First-principles data

Ta$_2$W$_2$MoS$_{10}$ in Cm, two-dimensional (2D) nanosheet, 2 monolayers; r2SCAN+D3(BJ); mean density of states in a window of roughly ±0.2 eV centred on E$_F$ 0.239 states/eV per atom
Co$_3$NiO$_8$ in R$\bar{3}$m; rVV10; net magnetic moment μ 0.24 Bohr magnetons per atom
BeZnGe$_2$As$_4$ in I$\bar{4}$2m; PET-MAD-S 1.6 (machine-learned potential); arithmetic mean of the Voigt and Reuss shear moduli 45.53 GPa; Hill-averaged Young's modulus 111.5 GPa; C$_{11}$ 111.7 GPa; C$_{12}$ 45.32 GPa; C$_{13}$ 46.53 GPa; C$_{33}$ 107.3 GPa
Sb$_{12}$Se$_2$Te$_{21}$ in R3, intermediate pair; rVV10; length of lattice vector a 11.71 angstrom; c-axis lattice parameter 29.36 angstrom; minimum Se–Se separation 5.311 angstrom
NbCo$_4$Cu in F$\bar{4}$3m, substitutional iridium on the cobalt site (Ir$_{Co}$), on 1 of 16 sublattice sites; PBEsol+DMFT; largest lasting magnetic moment of any d shell in the paramagnetic regime 0.472 Bohr magnetons; highest instantaneous on-site magnetic moment of the d electrons 1.757 Bohr magnetons
HfFeCo4 in F-43m, neutral H interstitial, 24-atom cell; LDA; mean density of states in a window of roughly ±0.4 eV centred on E$_F$ 1.320 states/eV per atom; degree of spin polarisation around E$_F$ -55.78 %; total spin moment per cell 27.82 Bohr magnetons; highest spin magnetic moment among all atomic sites 2.668 Bohr magnetons
Sc2SbS in R-3m; HSE06 (remark: doubtful: it includes the strain energy of another functional's geometry); formation energy from the elements -1.53 eV/atom
Sr8BiSb2AsBr4 in Pm, #6; r2SCAN; hole effective mass (harmonic mean over directions) 0.593 m_e; alloy formation enthalpy from the P21/m parent compounds Sr$_4$SbAsBr$_2$ and Sr$_4$BiSbBr$_2$ 3.694 meV atom⁻¹
NaTaN$_2$(110) surface in I$\bar{4}$2d, 7.5 Å thin film; HSE06; average nearest-neighbour interatomic distance 2.008 angstrom; vertical distance between the film's topmost and bottommost nuclei 6.042 angstrom; shortest interatomic contact 1.782 angstrom
Mn$_4$FePtNi$_4$ in P4mm; PET-OMat-S (machine-learned potential) (remark: doubtful: it relaxed to a cell whose proportions differ from the given one's by over 8%); C$_{44}$ 103.8 GPa; Poisson's ratio (Voigt–Reuss–Hill average) 0.384; polycrystalline P-wave velocity 4.683 km/s; v$_t$ (polycrystal) 2.029 km/s; θ$_D$^el 292.7 K
CaAuPb$_2$ in P4/nmm; PBEsol; mean density of states in a window of roughly ±0.4 eV centred on E$_F$ 0.467 states/eV per atom
Pb$_2$Sn$_6$Se$_7$S in Cm; r2SCAN+rVV10; average S nearest-neighbor distance 2.614 angstrom; average Se nearest-neighbor distance 2.737 angstrom
PtCu$_2$(001) surface in I4$_1$/amd, 11.1 Å thin film; optB88-vdW; work function φ 5.28 eV
Cd$_3$Zn$_2$Se$_2$Te$_3$(100) surface in Imm2, 8.7 Å thin film; optB88-vdW; calculated E$_g$ 1.33 eV
GaAlSeS in P3m1, two-dimensional (2D) nanosheet, 2 monolayers; PBEsol+D3 (remark: doubtful); electron affinity (EA) 3.60 eV
Pd3In2As in Cmc21, (100) surface, 5.8 Å film; PBEsol (remark: doubtful: the cells may differ in a second way, such as a distortion that only some of them made, so their differences needn't come from the stated change); work function φ 4.45 eV
La$_2$PtAl in R3m, substitutional tin on the aluminum site (Sn$_{Al}$), on 1 of 8 sublattice sites; r2SCAN+SOC (remark: doubtful: it includes the strain energy of another functional's geometry); substitution energy -0.27 eV
ZnIn$_2$Se$_2$S$_2$ in Cmm2; r2SCAN; hole effective mass (harmonic mean over directions) 0.396 m_e; arithmetic mean of the Voigt and Reuss shear moduli 22.71 GPa; Hill-averaged Young's modulus 58.04 GPa; frequency of the highest optical mode at Γ in the computed cell 317.7 cm^-1; alloy formation enthalpy from the P$\bar{4}$2m parent compounds ZnIn$_2$Se$_4$ and ZnIn$_2$S$_4$ 2.900 meV atom⁻¹; Poisson's ratio (Voigt–Reuss–Hill average) 0.278
InAl4Sb5 in I-4m2, (100) surface, 6.6 Å film; HSE06; electron affinity (EA) 4.68 eV
tetragonal zircon BiVO4 in I41/amd, H substituting for O, 1 in 24; r2SCAN; substitution energy 4.22 eV
AlGaSiO$_5$ in Cmc2$_1$; r2SCAN+D4 (remark: doubtful: it includes the strain energy of another functional's geometry); alloy formation enthalpy from the Cmcm parent compounds Al$_2$SiO$_5$ and Ga$_2$SiO$_5$ 3.969 meV atom⁻¹
Ta$_3$Mo$_5$ in P4/mmm, neutral tantalum-on-molybdenum antisite (Ta$_{Mo}$) (next to 8 Mo), cell size N$_{atoms}$ = 32; PBEsol; mean density of states in a window of roughly ±0.4 eV centred on E$_F$ 0.590 states/eV per atom
PtNiCuAl$_3$ in P3m1, neutral copper-on-platinum antisite (Cu$_{Pt}$), 36-atom cell, μ$_i$ = μ$_i$(pure element); PET-MAD-S 1.6 (machine-learned potential); E$_f$ 1.91 eV
Cs$_2$K$_2$TeSe in Imma; r2SCAN; volume per atom 44.1 Å^3/atom
CaSeO$_3$ in P2$_1$/c, substitutional phosphorus on the oxygen site (P$_{O}$) (site 2 of 3), on 1 of 24 sublattice sites; PBEsol; total spin moment per cell 1 Bohr magnetons; highest spin magnetic moment among all atomic sites 0.369 Bohr magnetons
Sr2NbO4 in I4/mmm, In substituting for Nb, 1 in 5; PBEsol; substitution energy 2.35 eV
Ca$_2$PdCuAl$_4$(010) surface in Amm2, 10.4 Å thin film; HSE06; mean density of states in a window of roughly ±0.2 eV centred on E$_F$ 0.399 states/eV per atom
CdHg$_3$S$_2$SeTe in Amm2; rVV10 (remark: doubtful: it includes the strain energy of another functional's geometry); alloy formation enthalpy from the Amm2 parent compounds Cd$_4$S$_2$SeTe and Hg$_4$S$_2$SeTe 6.504 meV atom⁻¹
LaY$_2$Fe$_8$Ni in R3m; PBEsol; volume per atom 14.7 Å^3/atom
Sc$_6$Se$_2$S$_3$ in C2/m, substitutional chlorine on the sulfur site (Cl$_{S}$) (site 2 of 2), on 1 of 9 sublattice sites; r2SCAN+SOC; mean density of states in a window of roughly ±0.4 eV centred on E$_F$ 0.564 states/eV per atom
TaNb$_2$Mo$_5$ in I4/mmm, neutral hydrogen in an interstitial position (H$_{i}$), cell size N$_{atoms}$ = 32; r2SCAN+D3(BJ)-ATM; mean density of states in a window of roughly ±0.4 eV centred on E$_F$ 0.509 states/eV per atom
Rb$_{19}$BaCu$_4$Sb$_8$ in Cm; AM05 (remark: doubtful: the moment doesn't fit the electron count, so bands are partly filled on this k-mesh); highest spin magnetic moment among all atomic sites 0.023 Bohr magnetons